Task: estimate the PBEsol result for a (010)-oriented YHOSe surface (P2_1/m) (5.9 Å thin film).
Answer: IP 4.9 eV

Task: estimate the HSE06 result for the (11-20) surface of HgZn3S4 (P3m1) (5.8 Å film).
Answer: IP 6.7 eV

Task: estimate the r2SCAN+D3(BJ) result for a 2D slab of InSbS3 (C2/m) (1L nanosheet).
Answer: IP 6.0 eV

Q: What does r2SCAN+D3(BJ) give for a sheet of SbSeO (C2) (3 layers)?
A: The IP is 5.3 eV.

Task: estimate the r2SCAN+rVV10 result for a 2D slab of ordered WSe0.5Te1.5 (P2/m) (2-layer slab).
Answer: IP 4.7 eV

Q: What does r²SCAN give for a (11-20) surface slab of SrIn2SnO6 (around 11 Å in thickness, indices relative to the ordered structure's axes)?
A: The IP is 6.7 eV.

Task: estimate the HSE06 result for the neutral I vacancy (next to 2 Mg and 1 V) in a sheet of MgVI4 (cell size N_atoms = 36).
Answer: IP 4.2 eV

Task: estimate the PBEsol result for a (0001)-oriented α-quartz SiO2 surface (5.5 Å thin film).
Answer: IP 8.3 eV
In the lab, SiO2 (amorphous) shows an ionisation energy of 9.4 eV.